DFT results

compound & system & method & remark & segregation energy from a substitutional site in bulk MoSi2 (negative if bound) (most stable site) [eV] \\
\hline
S substituting for Si at the coincidence interface of tetragonal MoSi2(110) with N-terminated wurtzite AlN(000-1) & one solute atom per 0.71 nm², matched at 4:9 surface cells, rotated by 0.1°, AlN strained by -2.8% and -3.1% & DFT (PBEsol) & not checked against measurements; an idealized interface, with no sites tried inside the AlN & -1.16 \\
Cu substituting for Mo at the (211) twin boundary in C11b MoSi2 & one solute atom per 0.85 nm² & r2SCAN meta-GGA & not checked against measurements & -1.05 \\